DFT results

interstitial H near the interface of Al2O3 on In-terminated InP(001) (0.7 Å into the amorphous Al2O3 from interface 2, the lower cation-terminated (001) face of InP against Al2O3, bonded to 1 O at charge +1, bonded to 1 In at charge -1) was studied in HISS (remark: one site in one model; a metastable level in HSE06; the H stays a proton, with its electrons on the stack's own atoms; the same calculation in HSE06 missed its lab check), where its (0/-1) charge transition level above the VBM of InP equals 1.21 eV.